According to r2SCAN+U, CaCu3Ga2Ru2O12 (No. 12) has a Bader volume averaged over Ca sites of 10.9 Å3, a Bader volume averaged over Cu sites of 9.4 Å3, a Bader volume averaged over Ga sites of 6.9 Å3, a Bader volume averaged over Ru sites of 9.6 Å3 and a Bader volume averaged over O sites of 10.7 Å3.
According to r2SCAN meta-GGA, V2WRu5 (No. 55) has an Im ε_inter at ħω = 0.5 eV of 59, an Im ε_inter at ħω = 0.75 eV of 45, an Im ε_inter at ħω = 1 eV of 47, an Im ε_inter at ħω = 1.25 eV of 48, an Im ε_inter at ħω = 1.5 eV of 49 and an Im ε_inter at ħω = 2 eV of 50.
According to r2SCAN meta-GGA, Mo3Ru (Pm-3n) has a PDOS(E_F) of molybdenum 4d orbitals per eV per atom of Mo of 0.88 and a PDOS(E_F) of ruthenium 4d orbitals per eV per atom of Ru of 1.10.
According to r2SCAN meta-GGA, Mg3N2 (No. 167) has an elastic shear modulus of 85.6 GPa, an elastic modulus (E) of 208 GPa, a Poisson ratio of 0.22, a crystal density of 2.80 g/cm^3, a bulk modulus (K) of 121 GPa and a universal elastic anisotropy index of 0.12. In experiments on Mg3N2 (Ia-3), the density is 2.712 g/cm³ (298 K).
According to r2SCAN meta-GGA, Hf2RhCu3 (P4mm) has a number of electrons in occupied 5d states per Hf atom of 3.2, a centre of gravity of the occupied Hf 5d states with respect to the Fermi energy of -2.89 eV, a number of electrons in occupied 4d states per Rh atom of 8.4, a centre of gravity of the occupied Rh 4d states with respect to the Fermi energy of -2.86 eV, a number of electrons in occupied 3d states per Cu atom of 9.6 and a centre of gravity of the occupied Cu 3d states with respect to the Fermi energy of -3.66 eV.
At the r2SCAN+rVV10 level, NiTh6Cl15 (No. 229) shows a Bader volume averaged over Ni sites of 25.4 Å3, a Bader volume averaged over Th sites of 22.5 Å3 and a Bader volume averaged over Cl sites of 34.3 Å3.
At the r2SCAN meta-GGA level, La3Cu2Si4 (C2/m) shows an atomic volume of 21.5 Å^3/atom.
At the r2SCAN shifted to the HSE06 gap level, orthorhombic PbCrO4 shows an index of refraction for a-polarized light (589 nm) of 2.46, a refractive index at 589 nm for light polarized along b of 2.50 and an index of refraction along c at a wavelength of 589 nm of 2.35. As measured, PbCrO4 (crocoite, P21/c) has a refractive index of 2.31 and a refractive index of 2.36 (at 589 nm, single value).
According to r2SCAN + spin-orbit coupling, C11H13N3O9Zn (No. 2) has a valence-band spin-splitting energy of 0.00 meV, a valence-band spin-splitting strength α_v of 0.00 eV Å, a conduction-band spin splitting of 0.00 meV and a conduction-band spin-splitting coefficient α of 0.00 eV Å.
At the r2SCAN shifted to the HSE06 gap level, Tl3HSe2O8 (C2/m) shows a n_∞ of 1.91, a clamped-ion dielectric permittivity ε(∞) of 3.66, a refractive index n (λ = 589 nm) of 1.96, a birefringence in the long-wavelength limit of 0.063, a birefringence at 589 nm of 0.067 and a ν_d of 29.
According to r2SCAN+rVV10, C7H8OS2 (Pca21) has an energy separation between the two highest valence bands of 0.00 eV.
At the r2SCAN meta-GGA level, AuZnAl (No. 216) shows a theoretical SOC-corrected band gap of 0.00 eV.
At the r2SCAN+rVV10 level, C12H8Cl2N4Ni (No. 43) shows a magnetic moment on the nickel atom of 1.58 Bohr magnetons and a magnetic moment on the chlorine atom of 0.12 Bohr magnetons.
At the r2SCAN meta-GGA level, Sc3Ir2Cu (No. 123) shows a real part of the dielectric function at 633 nm of -6.6 and an imaginary part of the dielectric function at 633 nm of 12.
According to r2SCAN+U, Cs2PuCl6 (P-3m1) has a modulus of the chlorine nuclear quadrupole coupling e²Qq/h of 11.3 MHz and a highest ν_NQR(Cl) of 5.68 MHz.
At the r2SCAN+rVV10 level, PON3H6 (No. 14) shows a CBM effective mass of 0.52 m_0.
According to HSE06 hybrid DFT, Rb2CeNpS4 (No. 10) has a theoretical electronic band gap of 2.10 eV.
According to r2SCAN+U, KNiGa2(PO4)3·2H2O (No. 15) has an opposite-spin valence band edge below the VBM of 0.14 eV and a fully spin-polarised energy range at the bottom of the conduction band of 0.18 eV.
At the r2SCAN meta-GGA level, SrPd4Ag8 (No. 139) shows an Im ε_inter at ħω = 0.5 eV of 58, an Im ε_inter at ħω = 0.75 eV of 52, an Im ε_inter at ħω = 1 eV of 35, an Im ε_inter at ħω = 1.25 eV of 19, an Im ε_inter at ħω = 1.5 eV of 12 and an Im ε_inter at ħω = 2 eV of 11.
According to r2SCAN meta-GGA, YNi2Zn (No. 194) has a theoretical electronic band gap of 0.00 eV.
According to r2SCAN+U, Mn2Ta2O7 (No. 12) has a bulk modulus B_0 of 105 GPa.
According to r2SCAN meta-GGA, NaEu3(SO4)4 (No. 6) has a number of electrons in occupied 2p states per O atom of 4.8 and a centre of gravity of the occupied O 2p states with respect to the Fermi energy of -5.58 eV.
At the r2SCAN meta-GGA level, Nb2V3Rh (No. 194) shows an elastic constant C11 of 318 GPa, an elastic constant C12 of 150 GPa, an elastic constant C13 of 163 GPa, an elastic constant C33 of 350 GPa and an elastic constant C44 of 78.6 GPa.
At the r2SCAN meta-GGA level, ZrCuAuAl (No. 187) shows a density of states at the Fermi level of 0.50 per eV per atom.
According to r2SCAN+U+rVV10, CsFeInCl6 (No. 5) has a hull distance of 31 meV per atom and a crystal density of 3.03 g/cm^3.
At the r2SCAN meta-GGA level, Zr3O (No. 182) shows a real part of the dielectric function at 633 nm of 4.9 and an imaginary part of the dielectric function at 633 nm of 21.
According to r2SCAN meta-GGA, La2PdAu3Zn4 (No. 115) has a C_abs/V of a small sphere in water (400–700 nm) of 28 μm²/μm³ and a C_abs/V of a small sphere in water (700–1350 nm) of 4.2 μm²/μm³.
According to r2SCAN meta-GGA, YIn2Sn (I-4m2) has a 450 nm reflectance of 71 %, a 550 nm reflectance of 72 %, a 633 nm reflectance of 69 % and a 650 nm reflectance of 67 %.
At the r2SCAN meta-GGA level, CaAl2Se2S2 (Cccm) shows a Bader volume averaged over Ca sites of 14.9 Å3, a Bader volume averaged over Al sites of 5.5 Å3, a Bader volume averaged over Se sites of 36.4 Å3 and a Bader volume averaged over S sites of 32.8 Å3.
According to r2SCAN meta-GGA, LaPd3Zn9 (No. 12) has a Drude plasma frequency of 4.41 eV, an rms Fermi velocity ⟨v_F²⟩^(1/2) of 5.06 ×10⁵ m/s, a ρλ of 13.9 ×10⁻¹⁶ Ω m², an ω_p,min of 4.12 eV, a maximum Drude plasma frequency of 4.66 eV and a ρλ along the most favorable axis of 12.7 ×10⁻¹⁶ Ω m².
At the r2SCAN+rVV10 level, C18H17ClFNOS (No. 4) shows a CBM effective mass of 7.00 m_0.
According to r2SCAN+rVV10, C14H16N2NiO6 (No. 14) has a ΔH_f of -0.42 eV atom⁻¹.